Calculated properties

Calculations on the monoclinic AgBi<sub>2</sub>Te<sub>4</sub>(201) surface [No. 12] with r2SCAN+rVV10 yield a surface energy of 0.31 J/m^2.
Calculations on the trigonal LaAlWO<sub>6</sub>(10-11) surface [No. 163] with r2SCAN yield a surface energy of 1.12 J/m^2.
Calculations on the tetragonal Ba<sub>2</sub>Nb<sub>5</sub>O<sub>9</sub>(001) surface [No. 123] with r2SCAN yield a surface energy of 1.11 J/m^2.
With r2SCAN+rVV10, we obtain for the (101) surface of Sc5O7 [C2/m] a surface energy of 1.50 J/m^2.
Calculations on the rhombohedral ScTi<sub>2</sub>Tc<sub>4</sub>(10-10) surface [No. 166] with r2SCAN yield a surface energy of 2.77 J/m^2.
Calculations on the trigonal Nb<sub>3</sub>GaSi<sub>5</sub>(30-31) surface [No. 152] with r2SCAN yield a surface energy of 1.99 J/m^2.
With r2SCAN, we obtain for the (011) surface of NaSr15Ir8Ta8O48 [P1] a surface energy of 1.57 J/m^2.
With r2SCAN+rVV10, we obtain for the monoclinic LiCa<sub>3</sub>AlAs<sub>2</sub>Se<sub>2</sub>(001) surface [No. 10] a surface energy of 0.84 J/m^2.
Calculations on the tetragonal YVRu<sub>2</sub>(110) surface [No. 123] with r2SCAN yield a surface energy of 1.68 J/m^2.
Calculations on the trigonal Mg<sub>2</sub>Zn(11-24) surface [No. 147] with r2SCAN yield a surface energy of 0.79 J/m^2.
With r2SCAN, we obtain for the cubic Ba<sub>2</sub>Pa<sub>2</sub>O<sub>7</sub>(100) surface [No. 227] (remark: may be polar) a surface energy of 1.49 J/m^2.
With r2SCAN+rVV10, we obtain for the (001) surface of In4SnBi4 [I4/m] a surface energy of 0.37 J/m^2.